Rb<sub>2</sub>CdGeS<sub>4</sub> (No. 82), on the lattice of K2CdGeS4 by SCAN+rVV10 => calculated electronic band gap 2.76 eV
Sc<sub>3</sub>InN<sub>4</sub> (No. 139) by MS0 => calculated electronic band gap 0.94 eV
Ga<sub>2</sub>SeS (No. 160), -1% biaxial strain in the (0001) plane by HSE06+D3(BJ) => calculated electronic band gap 2.17 eV
Mg<sub>6</sub>TeS<sub>5</sub> (No. 8) by rVV10 => calculated electronic band gap 2.16 eV